Relaxed structures from a DFT study of the gas-phase ligand exchange TaH2F3 + AlH3 → TaH3F2 + AlH2F

They can include metastable forms and fragments. Learned potentials proposed many of the starting structures.

A free molecule (2 F, 3 H and 1 Ta atoms, singlet), relaxed in ωB97X-D3(BJ):
6
pbc="F F F"
Ta -0.162 -0.101 0.188
F -0.782 1.096 1.465
F -0.538 -1.914 0.067
H -0.947 0.504 -1.251
H 1.546 -0.134 0.557
H 0.884 0.548 -1.026

The products' complex (1 Al, 3 F, 5 H and 1 Ta atoms, singlet), relaxed in ωB97X-D3(BJ):
10
pbc="F F F"
Ta 0.022 -1.164 -0.461
F 1.515 -2.271 -0.332
F 0.398 2.681 -0.36
F -1.463 -1.959 -1.256
H 0.51 0.041 -1.626
H 1.092 0.164 0.408
Al -0.042 1.404 0.604
H -0.477 -0.985 1.207
H -0.475 1.698 2.083
H -1.079 0.39 -0.268

The reactants' complex (1 Al, 3 F, 5 H and 1 Ta atoms, singlet), relaxed in ωB97X-D3(BJ):
10
pbc="F F F"
Ta 1.013 0.432 -0.334
F 2.745 1.149 -0.422
F 1.631 -1.321 -0.129
F 0.229 2.087 0.046
H -0.718 -0.252 -0.843
H 0.642 0.365 -2.032
Al -1.473 -0.636 0.64
H -2.598 0.407 0.997
H -1.535 -2.194 0.866
H 0.063 -0.037 1.211
